Calculated properties

We ran r2SCAN on Na2Bi5AuO11 (#127) and found that its in-plane (ab) hole effective mass is 3.4 m₀ and its hole effective mass along [001] is 0.54 m₀.
We ran r2SCAN on Ti2Zn (Cmcm) and found that its L* is 80, its redness (a*) is -1, its b* coordinate in CIELAB colour space is -2 and its C*_ab is 2.
When SrBiTeO6 (P-31c) is calculated with r2SCAN, the shear modulus is 36.4 GPa, the Young modulus is 95.2 GPa, the ν is 0.31, the ρ is 6.13 g/cm³, the hydrostatic bulk modulus is 72.4 GPa and the universal anisotropy index A^U is 0.98.
When RbBa2ReO6 (#14) is calculated with r2SCAN, the hole effective mass along [010] is 3.4 m₀, the hole effective mass at 13 degrees from the direction perpendicular to the ab plane is 5.8 m₀ and the effective hole mass along a direction 13° from the a axis is 10 m₀.
We ran r2SCAN+rVV10 on phosphorus (P) (#10) and found that its density-of-states mass m_d* for holes is 1.4 m₀, its N_v at 300 K is 4.2e+19 cm^-3 and its ΔE(VB1–VB2) is 1.36 eV.
When Ba2LaRuO6 (#148) is calculated with r2SCAN, the paramagnetic Curie–Weiss temperature is -183 K.
When GaIrCl6 (C2) is calculated with HSE06, the calculated min. direct gap is 3.81 eV, the calculated electronic band gap E_g with SOC included is 3.70 eV and the calculated minimum direct band gap with spin-orbit coupling is 3.73 eV.
We ran r2SCAN on La3Zn3Sn2 (#63) and found that its V_zz at the Sn nucleus is -7.40 ×10²¹ V/m² and its Sn quadrupolar asymmetry parameter η_Q is 0.82.
When RhPdPtSb (#129) is calculated with r2SCAN, the L* is 79, the redness (a*) is 0.00, the b* coordinate in CIELAB colour space is 4 and the C*_ab is 4.
We ran r2SCAN on ThCr2Si2-type LaCo2Si2 (#139) and found that its ρλ along the worst axis is 18.3 ×10⁻¹⁶ Ω m².
We ran r2SCAN+rVV10 on ZrSn2Se4 (#55) and found that its a-axis hole effective mass is 0.31 m₀, its hole effective mass along [001] is 0.77 m₀ and its hole effective mass along [010] is 1.0 m₀.
We ran r2SCAN shifted to the HSE06 gap on Y3PdO6 (#148) and found that its calculated onset energy in excess of the band gap E_g is 0.00 eV, its direct absorption onset at α = 10 μm⁻¹ is 2.61 eV, its α_dir(589 nm) is 0.00 per μm and its ideal solar cell efficiency for a 0.5 μm thick absorber with direct absorption only is 8.2 %.
When HfPd14In (#123) is calculated with r2SCAN, the mean Bader atomic volume of hafnium is 12.1 Å3, the mean Bader atomic volume of palladium is 15.8 Å3 and the mean Bader atomic volume of indium is 14.1 Å3.
We ran r2SCAN on Lu2SiAt2 (#166) and found that its r2SCAN gap without SOC is 0.21 eV.
When LiGaI3 (#11) is calculated with r2SCAN+rVV10, the calculated min. direct gap is 2.77 eV and the calculated electronic band gap E_g with SOC included is 2.58 eV.
When Cu5Au6Ga (#71) is calculated with r2SCAN, the ε_2^inter(3 eV) is 7.6 and the ε_2^inter(5 eV) is 5.1.